Heusler NbCo2Al (space group Fm-3m), +0.8% biaxial strain in the (001) plane
functional: DFT (PBEsol)
lowest optical phonon at the zone centre (negative if imaginary): 206.5 cm⁻¹